reaction SiFClBr₂(g) + e⁻ → SiFClBr(g) + Br⁻(g) | CCSD(T)//ωB97X-D3(BJ) (remark: not checked against measurements) | Eth (thermochemical, 0 K): 0.72 eV
reaction CClBr(g) + e⁻ → CBr⁺(g) + Cl(g) + 2e⁻ | CCSD(T)//ωB97X-D3(BJ) | Eth (thermochemical, 0 K): 11.96 eV